DFT results

r²SCAN gives Cu substituting for Mg in Mg2AuZn3 [R-3m] (1 in 8) a unit-cell parameter a of 5.106 Å, a cell parameter along the c axis of 13.00 Å, a mean dopant-site bond length (CN = 16) of 3.054 Å and a relative variation of the volume per atom of -1.460 %. r²SCAN gives Sr2Ir2CuSi3 [Amm2] a unit-cell parameter a of 4.157 Å, a cell length b of 4.247 Å and a cell parameter along the c axis of 17.14 Å. r²SCAN predicts that the Ge_As defect in ordered KCaP0.5As0.5 [P4mm, No. 99] (substituted fraction x = 1/4) has a unit-cell parameter a of 5.061 Å, a cell parameter along the c axis of 7.652 Å, a mean dopant-site bond length (CN = 5) of 3.077 Å and a relative variation of the volume per atom of 1.129 %. r2SCAN+rVV10 gives Ge4S2SeTe [Cc] a unit-cell parameter a of 7.584 Å, a cell length b of 21.93 Å and a cell parameter along the c axis of 5.942 Å.